Calculated properties

At the r2SCAN+rVV10 level, YReB4 [Pbam] shows a calculated density of 8.55 g/cm^3, a ΔE vs. competing phases of -16 meV/atom, a cohesive energy (E_coh) of 6.91 eV per atom and a D(E_F) of 0.26 per eV per atom.

According to r2SCAN+U, MgTi2O4 [I41/a] has a calculated density of 3.89 g/cm^3 and a ΔE vs. competing phases of -13 meV/atom. In the lab, MgTi2O4 (spinel, Fd-3m) shows a density of 4.05 g/cm³ (pycnometry).

At the DFT-r2SCAN level, Sc2Ni2Hg [Cmmm] shows a calculated density of 7.96 g/cm^3, a ΔE vs. competing phases of 22 meV/atom, a cohesive energy (E_coh) of 4.04 eV per atom and a D(E_F) of 0.67 per eV per atom.

At the DFT-PBEsol level, Ta3Pd2 [I4/mmm] shows a calculated density of 15.32 g/cm^3, a ΔE vs. competing phases of 2 meV/atom and a D(E_F) of 0.71 per eV per atom.